Crystal, System, Method, Remark, "Layer-resolved ECoN averaged over both slab faces, cation layer 1 from the surface", "Layer-resolved ECoN averaged over both slab faces, cation layer 2 from the surface", "Layer-resolved ECoN averaged over both slab faces, cation layer 3 from the surface"
unsupported (100) nanosheet comprising 6 cationic layers of antipolar Pbca-HfO2, "planes indexed using lattice constants 10.0, 5.2, 5.0 Å, after adsorption of 2 H2O on each face of the 26 Å² cell", r2SCAN+rVV10, not checked against measurements, 6.8, 6.9, 6.9